First-principles data

| Compound | Symmetry | System | Functional | Remark | Deformation energy ΔE at 1% strain in tension [meV per atom] | Deformation energy ΔE at 2.5% strain in tension [meV per atom] | Deformation energy ΔE at 5% strain in tension [meV per atom] | Deformation energy ΔE at 7.5% strain in tension [meV per atom] | Deformation energy ΔE at 8.8% strain in tension [meV per atom] | Deformation energy ΔE at 10% strain in tension [meV per atom] |
|---|---|---|---|---|---|---|---|---|---|---|
| aluminum nitride AlN | #186 | ordered Si-for-N substitution (1 per 8 N sites), WZ structure, P3m1 Al8N7Si cell, charge state q = 0, tension ∥ [0001], other σ_ij = 0 | r2SCAN | run without spin, though a magnetic state lies lower at the highest stress | 1.1 | 6.7 | 26.3 | 57.5 | 76.8 | 98.0 |